DFT results

W2GdLiO8 in P-1, triclinic / r2SCAN / magnetisation 0.54 T
Sn2Hf in Cmcm, orthorhombic / r2SCAN / mean Bader basin volume (Hf) 17.0 Å³ / mean Bader basin volume (Sn) 25.6 Å³